{"compound": "InGaZnO4 quenched into the amorphous state at 270 K ps⁻¹", "system": "O atom (bonded to 2 In and 1 Ga; to 2 In, 1 Ga and 1 Zn without the defect; 2.14 Å from the defect) at an O vacancy holding two H (charge +2; as one H on metal and a hydroxyl; the missing O was bonded to 3 Zn; nearest metals Zn at 1.8 Å, Zn at 2.2 Å, Zn at 2.5 Å, Zn at 3.2 Å and In at 3.7 Å)", "method": "LAK on r2SCAN geometries", "remark": "such values missed their lab check; a learned potential made the glass", "oxygen-17 quadrupolar coupling C_Q [MHz]": 3.16}
{"compound": "amorphous In-Ga-Zn oxide (In:Ga:Zn = 2:1:1)", "system": "O atom (bonded to 3 In and 1 Zn; 3.83 Å from the defect) at interstitial H (charge +1; as a hydroxyl; nearest metals Ga at 2.4 Å, In at 2.5 Å, Zn at 2.6 Å, In at 2.6 Å and Zn at 3.0 Å)", "method": "HSE06 on r2SCAN geometries", "remark": "such values missed their lab check; a learned potential made the glass", "oxygen-17 quadrupolar coupling C_Q [MHz]": -2.45}